Simulation summary

With HISS, we obtain for a (010) slab of WTa11 [Cmmm, orthorhombic] (13.9 Å film) a calculated band gap of 0.00 eV.